We ran r2SCAN+rVV10 on Al$_2$Si$_2$O$_9$H$_4$ (space group Cc) and found that its oxygen 2p occupation number per atom is 5.1 and its DOS-weighted average of E − E$_{VBM}$ over occupied O 2p states is -2.92 eV.
When WNpTlO$_6$ (space group Cm) is calculated with r2SCAN+U, the neptunium 5f occupation number per atom is 3.6, the DOS-weighted average of E − E$_{VBM}$ over occupied Np 5f states is -1.74 eV, the tungsten 5d occupation number per atom is 2.9, the DOS-weighted average of E − E$_{VBM}$ over occupied W 5d states is -5.22 eV, the oxygen 2p occupation number per atom is 4.7 and the DOS-weighted average of E − E$_{VBM}$ over occupied O 2p states is -3.31 eV.
When rruffite (Ca$_2$Cu(AsO$_4$)$_2$·2H$_2$O) is calculated with r2SCAN+U, the arsenic 4p occupation number per atom is 1.2, the DOS-weighted average of E − E$_{VBM}$ over occupied As 4p states is -4.29 eV, the oxygen 2p occupation number per atom is 5.1 and the DOS-weighted average of E − E$_{VBM}$ over occupied O 2p states is -2.50 eV.
We ran r2SCAN meta-GGA on Ga$_3$K$_2$ (space group I4/mmm) and found that its potassium 3p occupation number per atom is 6.0, its DOS-weighted average of E − E$_{VBM}$ over occupied K 3p states is -15.63 eV, its gallium 4s occupation number per atom is 1.1, its DOS-weighted average of E − E$_{VBM}$ over occupied Ga 4s states is -5.89 eV, its gallium 4p occupation number per atom is 2.3 and its DOS-weighted average of E − E$_{VBM}$ over occupied Ga 4p states is -2.55 eV.